Simulation summary

Formula, Space group, Case, Functional, Remark, Result
AlBr2Cl* dissociation to AlBr2* + Cl* on the Al3Sc(111) surface exposing both Al and Sc, -, -, rev-vdW-DF2, this method missed its lab check, activation barrier from the adsorbed reactant 0.20 eV; energy of the transition state relative to the gas-phase reactant -1.80 eV
"Si3N4(0001) (β phase, bare surface)", -, "etch step CH3Cl(g) → CH3 (on 1 N) + Cl (on 1 Si) (CH3Cl breaking its C-Cl bond), A = 1.50 nm² per surface cell", r2SCAN+rVV10, "the surface is metastable, as it has a lower form", zero-point correction to the activation barrier (from the adsorbed state) -0.03 eV; zero-point correction to the transition-state energy (relative to the separated reactants) 0.02 eV; zero-point correction to the adsorption energy before reaction 0.06 eV; zero-point correction to the reaction energy (from the separated reactants to the product) 0.07 eV
"aqueous conversion of [MoF2(OH)3(H2O)]⁻ (distorted octahedral, triplet) to [MoF2(OH)3]⁻ (trigonal bipyramidal, triplet)", -, balancing H2O in the liquid state, LC-ωPBE-D3(BJ)/SMD//B3LYP-D4 with no outer waters, not checked against measurements, standard Gibbs energy change at 25 °C -13.4 kJ/mol
the aqueous equilibrium [Cu(C3H3O4)(H2O)2] ⇌ [Cu(C3H2O4)(H2O)2]⁻ + H⁺, -, "ligand, in any protonation state: malonate", ωB97M-V/SMD//B3LYP-D4 with no outer waters and a literature proton hydration energy, this method missed its lab check; the method's mean absolute error on like measurements is 4.1 log units, pKa at 25 °C 7.1; standard Gibbs energy of reaction at 25 °C 40.3 kJ/mol
"N at an asymmetric GB (misorientation angle 70°, planes (10 -6 -4 1)/(8 -6 -2 -9)) in Ru (hcp)", -, "lowest-energy configuration from the search, coverage 1.99 nm⁻²", PBEsol, not checked against measurements; a lower structure may exist, segregation energy from its most stable site in bulk Ru (negative if bound) (mean per solute atom) -2.06 eV
a-InGaZnO4 model prepared by cooling at 3 K/ps, -, "Ga atom (bonded to 4 O; 2.87 Å from the defect) at an O vacancy holding one H (charge +1; as H on metal; the missing O was bonded to 1 Ga and 2 Zn; nearest metals Ga at 1.5 Å, Zn at 2.0 Å, Zn at 2.6 Å, Ga at 2.9 Å and Ga at 2.9 Å)", r2SCAN, "not checked against measurements; a learned potential made the glass; includes a lasting rearrangement of the glass; without the cell's charged background, about 0.2 eV higher per unit of positive charge; with the core hole its sign may differ", initial-state Ga 1s binding-energy shift (relative to its element's mean in the defect-free film) 0.05 eV; initial-state Ga 1s binding-energy shift (relative to the same atom without the defect) 0.02 eV
MoOCl4(a) → MoCl4(a) + O(a) on the Mo(110) surface with a preadsorbed boron density of 23.2 atoms/nm², -, lateral cell area: 1.12 nm², harmonic transition-state theory on rev-vdW-DF2, "this method missed its lab check on clean surfaces' barriers; an adsorbed state may be short-lived; an earlier saddle may be higher; may be too fast, as any rise to the separated fragments isn't counted", log10 of the forward rate constant in s⁻¹ (200 °C) 2.6; log10 of the forward rate constant in s⁻¹ (300 °C) 4.4; log10 of the forward rate constant in s⁻¹ (400 °C) 5.8
pristine Cu(111) compared to a-SiO2 with a surface OH density of 4.1 per nm², -, "initial uptake of trichloro(cyclopentadienyl)hafnium after the inhibitor acetylacetone (enol) (100 Pa; a layer with a one-molecule gap in each cell wherever it stays), at 10 Pa precursor", transition-state theory on optB88-vdW//r2SCAN+rVV10 (no better than guessing on published processes), "r2SCAN+rVV10 missed its lab check on sticking probabilities; first steps on ideal surfaces, not a film's selectivity; one patch of a glass that a learned potential made; the limits are for a further step that takes 1 s or no time; the slab has a lower form; this approach missed its lab check on selectivity; uptake on Cu(111) is rough; uptake on SiO2 may be too low", lower limit of log10 of the uptake rate on Cu(111) over that on SiO2 (150 °C) -8.7; lower limit of log10 of the uptake rate on Cu(111) over that on SiO2 (250 °C) -9.6; lower limit of log10 of the uptake rate on Cu(111) over that on SiO2 (350 °C) -9.9; upper limit of log10 of the uptake rate on Cu(111) over that on SiO2 (150 °C) 0.1; upper limit of log10 of the uptake rate on Cu(111) over that on SiO2 (250 °C) 0.7; upper limit of log10 of the uptake rate on Cu(111) over that on SiO2 (350 °C) 1.0
"dissociative ionization of gaseous GeCl3(OCH2CF3) by electron impact to give rearranged GeCl2(OCH2CF3)⁺, neutral Cl and 2 outgoing electrons", -, -, B2GP-PLYP-D3(BJ)//ωB97X-D3(BJ), not checked against measurements, thermochemical threshold energy at 0 K 11.75 eV
nitrogen substituting for oxygen in amorphous indium gallium zinc oxide (In:Ga:Zn = 3:1:1), -, "first shell of the O site before the defect is introduced: Ga at 1.83 Å, In at 2.07 and 2.20 Å", HISS, "a learned potential made the glass; not checked against measurements, and a related check on crystals missed; one site in one model", transition level below conduction band (+1/-1) 0.84 eV; transition level above valence band (+1/-1) 2.24 eV
fcc Cu(111) junction with an N areal density of 3 × 10¹⁸ m⁻² between the two Cu leads, -, "written bottom/top, close-packed rows ∥, the two leads aligned with each other", PBEsol + Landauer transport, the same calculation in r2SCAN missed its lab check on sharp joins of pure metals; an idealized interface, specific resistance 0.532 fΩ m²; mean electron reflection probability 37.2 %; Landauer conductance per area 0.6999 ×10¹⁵ S/m²
the gas-phase abstraction MoH2Cp2 + OH → MoHCp2 + H2O, -, -, ωB97M-V//ωB97X-D3(BJ), -, Eckart tunneling factor at the highest transition state (100 °C) 1; Eckart tunneling factor at the highest transition state (200 °C) 1; Eckart tunneling factor at the highest transition state (300 °C) 1; Eckart tunneling factor at the highest transition state (400 °C) 1
HfSiO4 (hafnium silicate), I41/amd, interstitial magnesium atom (Mg_{i}), r2SCAN with HSE06 band edges, a lower state may be missing; the carriers may be the host's own; a further charge may be stable, highest stable charge 2 e; lowest stable charge 0.00 e
"H-passivated Si(001)-2×1, except at the reaction site, with a single subsurface Ga atom just below that site", -, "reaction Cl* + H* → HCl(g) (recombinative desorption) at the two atoms of one dimer (Si-Cl and Si-H), lateral cell area of 2.36 nm²", rev-vdW-DF2//r2SCAN+rVV10, r2SCAN+rVV10 missed its lab check on barriers, "activation barrier 2.15 eV; reverse barrier (from the adsorbed products) 0.08 eV; overall barrier (largest rise from any state to a later one, desorption included) 2.26 eV"
Rh(111) with an adatom, -, "reaction Rh* + Hacac(g) → Rh(acac)* + 0.5 H2(g) at the added Rh atom (originally bonded to 3 Rh), A = 1.55 nm² per surface cell", RPBE//r2SCAN+rVV10, not checked against measurements; its electronic state is in doubt; r2SCAN+rVV10's magnetism here may be an artefact, reaction energy of the ligand's uptake 0.12 eV
Sc-doped wurtzite AlN with Sc on 50% of cation sites, -, "(0001) epitaxial film, -3% biaxial strain, alloy modeled by one Al24Sc24N48 SQS, polarization reversal of 48 formula units along the lowest path found without constraints", r2SCAN+rVV10, not checked against measurements, switching barrier 64.9 meV per formula unit
aqueous cleavage of the Ge-S bond of Ge(OH)3-SGeH3 (a cluster model of sulfur-passivated germanium) by HF with H3O⁺, -, associative route in 1 M pre-associated etchant with 3 extra explicit solvent waters, PBE0-D3(BJ)/SMD//B3LYP-D4, this method missed its lab check; the change with temperature is unreliable, "log10 of the Eyring rate per bond in s⁻¹ (80 °C, 1 mol/L of preassociated etchant) 1.3"
"GaMe3 adsorbed on GaN(0001), with NH2 on three in four of the top Ga atoms and NH3 on the rest", -, "adsorbed as the whole molecule, 0.95 per square nanometre", r2SCAN+rVV10, the slab has an unscreened polarization field, shortest bond from adsorbate Ga to surface N 2.30 Å; largest change in Ga-C bond length on adsorption 0.025 Å
bulk SiGe (F-43m) in which 0.926% of the silicon sites are occupied by gallium (impurity density 2.2×10²⁰ cm⁻³), -, "ordered alloy phase, periodic dopants in the neutral charge state, undoped r2SCAN lattice vectors, spin-orbit effects omitted", LAK on r2SCAN geometries, not checked against measurements, "dopant scattering potential for holes (rms matrix element times cell volume, between states 0.38 Å⁻¹ apart and 0.14 eV from the band edge) 110 eV Å³"
TaC, Fm-3m, "dissolved Si, rich limits set by the pure elements or spontaneous vacancies, ignoring other compounds", r2SCAN, not checked against measurements, "equilibrium activation energy of diffusion as an interstitial, from its most stable site (Ta-rich) 7.74 eV; equilibrium activation energy of diffusion as an interstitial, from its most stable site (C-rich) 8.37 eV"
gaseous InMe(SH), -, name: methyl(sulfanyl)indium, ωB97M-V//ωB97X-D3(BJ), -, In 5s share of the extra electron's orbital in the relaxed anion 35 %; In 5p share of the extra electron's orbital in the relaxed anion 28 %; C 2p share of the extra electron's orbital in the relaxed anion 17 %; S 3p share of the extra electron's orbital in the relaxed anion 10 %; share of the extra electron's orbital in the relaxed anion that lies outside the free atoms' occupied shells 6 %; root-mean-square radius of the extra electron's orbital in the relaxed anion 2.3 Å
silicon (100)-(2×1) with a single fluorine on each dimer atom, -, "etch step (*Si)2GeF2 + F2(g) → (*Si)GeF3 + *SiF (F2 breaking the Ge-Si back bond; once the site has reacted with 1 F2; Ge in place of the reacting Si atom), A = 1.18 nm² per surface cell", RPBE//r2SCAN+rVV10, not checked against measurements, "reaction energy (from the separated reactants to the product, at the best site found) -5.81 eV"
isolated neutral Zr–Ba atom pair, -, "pair potential normalized to the Coulomb repulsion of the bare nuclei, lowest electronic state obtained", scalar-relativistic r2SCAN, not checked against measurements, screening function (0.35 Å apart) 0.0923; screening function (0.4 Å apart) 0.0725; screening function (0.45 Å apart) 0.0586; screening function (0.5 Å apart) 0.0484; screening function (0.6 Å apart) 0.0333; screening function (0.7 Å apart) 0.0227
reaction Al(CH3)3* → Al(CH3)2* + CH3* on Al-terminated RuAl(100) precovered with 2.5 acac per nm², -, "1.61 nm² cell, acac: acetylacetonate", RPBE//rev-vdW-DF2, "the reactant is unbound in this method, so this means little", activation barrier from the adsorbed reactant 1.62 eV